crystal; symmetry; system; theory; remark; result; experiment
pyrite-type platinum dibismuthide; -; (001) slab, 6.8 Å slab; PBE; -; theoretical band gap 0.0 eV; bulk PtBi2 (β, Pa-3): band gap 0 eV (a metal, no gap)
GeBi2Te4; #166; freestanding sheet, 2-layer; rVV10; -; electron affinity (EA) 4.5 eV; -
sinoite (disilicon dinitride oxide); -; phosphorus replacing oxygen (P_O), on 1 of 6 sublattice sites; HSE06@PBE; -; "theoretical widest DOS gap near the Fermi level E_F 3.220 eV; theoretical HOMO-LUMO gap 2.176 eV; net μ_spin per cell 1 Bohr magnetons; largest local magnetic moment (spin contribution) 0.295 Bohr magnetons"; -
scheelite-type lead tungstate; #88; (001) slab, 11.9 Å slab; r2SCAN; -; ionization potential 7.4 eV; -
Ge2SbBiS5; #156; freestanding sheet, number of layers: 1; HSE06@PBE; -; theoretical lowest direct band-gap energy E_dir 1.131 eV; -
AgLiH4N2; #43; -; PBEsol; -; volume per atom 12 Å^3/atom; -
ordered Ba0.25Sr0.75F2; #221; -; PBEsol; -; static ε_r 8; -
SrAg2; #74; lanthanum replacing strontium (La_Sr), 25% La doping; PBEsol; -; density of states within about 0.4 eV of the Fermi energy 0.503 states/eV per atom; -
HfTaNbC3; Imm2; -; r2SCAN+rVV10; -; theoretical band gap 0.0 eV; -
ordered Hg0.8Zn0.2Te; #119; -; MACE-MPA-0+D3(BJ) (machine-learned potential); -; minimum optical phonon frequency ω_min at the Γ point (imaginary modes negative) 18.00 cm⁻¹; -
RuCuAl2; #123; (110) slab, 4.3 Å slab; LDA; -; density of states within about 0.2 eV of the Fermi energy 0.624 states/eV per atom; -
Cu2Sb-type manganese aluminum germanide; #129; neutral aluminum vacancy (V_Al), supercell size: 24 atoms, reference: pure elements; r2SCAN; doubtful: it includes the strain energy of another functional's geometry; ΔE_f 1.4 eV; -
Ta2RuCo; #123; (110) slab, 8.5 Å slab; PBE+rVV10L; -; E_vac − E_F 4.5 eV; -
chalcopyrite silver indium sulfide; #122; (110) slab, 8.4 Å slab; r2SCAN; -; theoretical lowest direct band-gap energy E_dir 1.492 eV; bulk AgInS2 (chalcopyrite, I-42d): band gap 1.87 eV (direct)
ordered AlAs0.5Sb0.5; #160; (11-20) slab, 6.3 Å slab; PBE0@PBE; -; theoretical band gap 1.2 eV; -
YLuV2O8; #82; -; PBE; -; "maximum phonon frequency at Γ (simulation cell) 809.7 cm⁻¹; E_mix (ref. LuVO4 and YVO4, both I41/a) 1.955 meV atom⁻¹; reciprocal of the direction-averaged inverse hole effective mass 2.163 m_e"; -
InAl2P3; #8; tin replacing indium (Sn_In) (site 2 of 2), on 1 of 6 sublattice sites; PBEsol; -; "lattice parameter along the a axis 14.67 Å; b-axis length 3.948 Å; c lattice constant 9.442 Å; average distance from the dopant site to its 4 nearest neighbors 2.564 Å; change in average atomic volume 0.284 %"; -
Si3Ge2Sn; #156; (11-20) slab, H-capped slab of thickness 8.0 Å; LDA; -; ionization potential 4.6 eV; -
HfGeZrTiO8; #3; -; r2SCAN+D3(BJ); -; volume per atom 12 Å^3/atom; -
ZrWC; #156; -; PBEsol; -; "lattice parameter along the a axis 3.116 Å; c lattice constant 5.041 Å; ρ 11.24 g cm⁻³; mean nearest-neighbour (NN) spacing 2.180 Å; minimum nearest-neighbour distance 2.136 Å"; -
TiSiC2; #156; (11-20) slab, 9.7 Å slab; PW91; doubtful: it includes the strain energy of another functional's geometry; specific surface energy 1.8 J/m^2; -
WC-type tungsten mononitride; -; oxygen replacing nitrogen (O_N), on 1 of 18 sublattice sites; r2SCAN; -; density of states within about 0.4 eV of the Fermi energy 0.434 states/eV per atom; -
ordered In0.5Ga0.5S; #186; -; SevenNet-0+D3(BJ) (machine-learned potential); -; minimum optical phonon frequency ω_min at the Γ point (imaginary modes negative) 17.40 cm⁻¹; -
ordered In0.5Ga0.5N; #156; neutral indium on the gallium site (In_Ga), 36-atom host supercell; PBEsol; -; "avg. 1NN radial relaxation around the defect (+ outward, − inward) 0.157 Å; max. displacement of host atoms 0.159 Å"; -